DFT results

r²SCAN run on LaNiRhSnP [P4/nmm, tetragonal] finished: average Bader charge of La = 1.58 e, average Bader charge of Ni = -0.03 e, average Bader charge of Rh = -0.98 e, average Bader charge of Sn = 0.26 e, average Bader charge of P = -0.82 e
r²SCAN+rVV10 run on C24H32Br2N4O6 [P-1, triclinic] finished: average Bader charge of C = 0.40 e, average Bader charge of H = 0.11 e, average Bader charge of O = -1.24 e, average Bader charge of N = -1.34 e, average Bader charge of Br = -0.06 e